- Rb2PbSeSO6 [R-3m, no. 166]: r²SCAN mass per unit volume 4.819 g/cc, average nearest-neighbour interatomic distance 1.955 Å, unit-cell parameter a 5.861 Å, unit-cell edge length c 40.66 Å, average distance from the Pb site to its 6 nearest neighbors 2.561 Å
- 3C-SiC: PBE mass per unit volume 3.171 g/cc, average nearest-neighbour interatomic distance 1.896 Å, unit-cell parameter a 4.379 Å, min. NN distance for Si 1.896 Å [experiment: density 3.19 g/cm³ (β, whiskers), a = 4.36 Å (3C, 300 K)]
- Sc2RuFeO6 [R3, no. 146]: PBE mass per unit volume 5.074 g/cc, average nearest-neighbour interatomic distance 2.022 Å, unit-cell parameter a 5.225 Å, unit-cell edge length c 14.24 Å, average distance from the Sc site to its 6 nearest neighbors 2.134 Å
- HgH2 [P4_2/mnm, no. 136]: LDA mass per unit volume 8.361 g/cc, average nearest-neighbour interatomic distance 1.684 Å, unit-cell parameter a 4.997 Å, unit-cell edge length c 3.223 Å, average distance from the Hg site to its 6 nearest neighbors 2.197 Å
- Al12P6As3BiSb2 [P1, no. 1]: PBEsol mass per unit volume 3.536 g/cc, average nearest-neighbour interatomic distance 2.421 Å, unit-cell parameter a 8.074 Å, cell length b 9.016 Å, unit-cell edge length c 9.027 Å, average distance from the Al site to its 4 nearest neighbors 2.475 Å
- SnTiS4 [P-4m2, no. 115]: PBEsol mass per unit volume 4.150 g/cc, average nearest-neighbour interatomic distance 2.439 Å, unit-cell parameter a 4.224 Å, unit-cell edge length c 6.613 Å, average distance from the Sn site to its 4 nearest neighbors 2.511 Å
- ordered In0.25Ga0.75N [Pm-3m, no. 221]: PBE mass per unit volume 7.340 g/cc, average nearest-neighbour interatomic distance 2.207 Å, unit-cell parameter a 4.414 Å, average distance from the In site to its 6 nearest neighbors 2.207 Å
- CuHfTiAs3 [Pmm2, no. 25]: PBEsol mass per unit volume 8.581 g/cc, average nearest-neighbour interatomic distance 2.609 Å, unit-cell parameter a 3.539 Å, cell length b 3.608 Å, unit-cell edge length c 7.800 Å, average first-shell bond length around the As site 2.651 Å
- wurtzite BeSe [P63mc]: PBE mass per unit volume 4.196 g/cc, average nearest-neighbour interatomic distance 2.242 Å, unit-cell parameter a 3.653 Å, unit-cell edge length c 6.024 Å, average distance from the Se site to its 4 nearest neighbors 2.245 Å [experiment: BeSe (sphalerite, F-43m): density 4.315 g/cm³]
- Ag2CaSiO4 [I-42m, no. 121]: r²SCAN mass per unit volume 5.360 g/cc, average nearest-neighbour interatomic distance 1.908 Å, unit-cell parameter a 6.006 Å, unit-cell edge length c 5.976 Å, average distance from the Ag site to its 4 nearest neighbors 2.328 Å
- Si7C [Cm]: r²SCAN mass per unit volume 2.495 g/cc, average nearest-neighbour interatomic distance 2.141 Å, unit-cell parameter a 13.62 Å, cell length b 3.632 Å, unit-cell edge length c 6.325 Å, β angle of the conventional unit cell 117.4 degrees
- HfTaN2 [P4/nmm]: PBE mass per unit volume 14.29 g/cc, average nearest-neighbour interatomic distance 2.207 Å, unit-cell parameter a 3.166 Å, unit-cell edge length c 8.985 Å, average distance from the Ta site to its 6 nearest neighbors 2.239 Å
- Sr2HfTiO6 [I4/m]: PBEsol mass per unit volume 6.549 g/cc, average nearest-neighbour interatomic distance 2.095 Å, unit-cell parameter a 5.599 Å, unit-cell edge length c 8.050 Å, average distance from the Ti site to its 6 nearest neighbors 1.959 Å
- Ni2RuCuAl2 [P-4m2]: PBEsol mass per unit volume 6.318 g/cc, average nearest-neighbour interatomic distance 2.393 Å, unit-cell parameter a 4.117 Å, unit-cell edge length c 5.211 Å, average distance from the Ru site to its 10 nearest neighbors 2.478 Å
- Ag3Sn [Pm-3m]: PBE mass per unit volume 9.464 g/cc, average nearest-neighbour interatomic distance 3.016 Å, unit-cell parameter a 4.265 Å, average distance from the Sn site to its 12 nearest neighbors 3.016 Å [experiment: Ag3Sn (Cu3Ti type (oP8), Pmmn): density 9.93 g/cm³]
- Pb2SnTiO6 [P4/mmm]: PBE (remark: doubtful) mass per unit volume 8.506 g/cc, average distance from the Sn site to its 6 nearest neighbors 2.053 Å